DFT results

parkerite-type Rh3Bi2S2 by r²SCAN with spin–orbit coupling (remark: The undoped crystal's own electrons and holes change the coefficient by 10 μV/K or more up to 10²¹ per cm³ at 300 K, up to 10²¹ at 600 K and up to 10²¹ at 900 K, and the second set's often at heavier doping and lower temperature too. Those values, of which some even have their sign reversed, hang on the overlap, and on giving electrons and holes the same relaxation time. r2SCAN can close a real gap) → Seebeck coefficient at zero doping and T = 300 K 5 uV/K, Seebeck coefficient at zero doping and T = 600 K 4 uV/K, Seebeck coefficient at zero doping and T = 900 K 1 uV/K
MgMnSi4O10 [No. 130] by r²SCAN+U (remark: has imaginary modes; without LO-TO splitting) → highest-frequency Γ mode without LO–TO splitting 1293 1/cm